Calculated properties

With r2SCAN+rVV10, we obtain for SrEuZnTe3 (space group Cmcm) a magnetisation of 0.42 T.
With r²SCAN, we obtain for HfAu2 (space group I4/mmm) a magnetisation of 0.036 T and a spin polarisation at Fermi level of 27 %.
With r²SCAN, we obtain for K3Yb(SO4)3 (space group Cc, No. 9) a magnetisation of 0.040 T.
With r²SCAN, we obtain for Zr5RuCu4 (space group P4/mmm, No. 123) a magnetisation of 0.17 T and a spin polarisation at Fermi level of -1 %.
With r²SCAN, we obtain for LuNpO4 (space group P4/mmm, No. 123) a magnetisation of 0.32 T.
Calculations on Ag6ScF12 (space group R-3) with r²SCAN yield a magnetisation of 0.12 T and a spin polarisation at Fermi level of -100 %.
Calculations on Y2RuGeSi (space group C2/m, No. 12) with r²SCAN yield a magnetisation of 0.031 T and a spin polarisation at Fermi level of 40 %.
With r²SCAN, we obtain for Fe2Co3Ni (space group Cmmm, No. 65) a magnetisation of 2.07 T and a spin polarisation at Fermi level of -55 %.
With r²SCAN, we obtain for La2Ni9Zn (space group Cmmm) a magnetisation of 0.14 T and a spin polarisation at Fermi level of -48 %.
With r2SCAN+U, we obtain for LaNpBr6 (space group P-6, No. 174) a magnetisation of 0.19 T.
Calculations on Cs2RbNpBr6 (space group P2_1/c, No. 14) with r2SCAN+rVV10 yield a magnetisation of 0.11 T.
Calculations on KV2S3 (space group Cmcm, No. 63) with r²SCAN yield a magnetisation of 0.091 T and a spin polarisation at Fermi level of -78 %.
With r²SCAN, we obtain for Ni2Rh3 (space group C2/m) a magnetisation of 0.62 T and a spin polarisation at Fermi level of -12 %.
With r²SCAN, we obtain for CsEu(SO4)2 (space group P-3) a magnetisation of 0.32 T.
Calculations on Ti9Ni2Ru18B8 (space group P4/mbm, No. 127) with r²SCAN yield a magnetisation of 0.092 T and a spin polarisation at Fermi level of -4 %.
Calculations on CoPt2Cu (space group R-3m, No. 166) with r²SCAN yield a magnetisation of 0.52 T and a spin polarisation at Fermi level of -52 %.